Computed values

Calculations on Ba2SiSe2S2 (No. 11) with DFT-PBEsol yield a computed min. direct gap of 2.364 eV. Calculations on Zr2Sn (No. 129) with DFT-PBEsol (remark: without LO-TO splitting) yield a highest optical phonon frequency at Γ of 239 cm^-1. With DFT-HSE06, we obtain for β-quartz germanium(IV) oxide a computed min. direct gap of 5.351 eV. Measurements on GeO2 (rutile, P42/mnm) find a band gap of 4.68 eV. With DFT-HSE06, we obtain for MgHg4Zn2S7 (Imm2) a computed band gap of 1.35 eV. Calculations on SnSb2Se2Te2 (I-4m2) with DFT-r2SCAN yield an E_f of -0.11 eV/atom. Calculations on Co4Pt5Cu (P4/mmm) with DFT-r2SCAN yield an electronic density of states near the Fermi level (within about 0.2 eV) of 0.714 states/eV per atom, a spin polarisation near the Fermi level of -57.14 %, a polycrystalline shear modulus in the Voigt-Reuss-Hill approximation of 94.40 GPa, a VRH Young's modulus of 248.9 GPa, an elastic constant C11 of 442.8 GPa and an elastic constant C12 of 92.54 GPa. With DFT-r2SCAN, we obtain for Ca4Au2O (P21/m) a volume of 26.2 A^3/atom. Calculations on C6H6N2O2Te (No. 2) (at 1 GPa) with PET-OMat-S+D3(BJ) (machine-learned potential) (remark: without LO-TO splitting) yield a highest optical phonon frequency at Γ of 3323 cm^-1.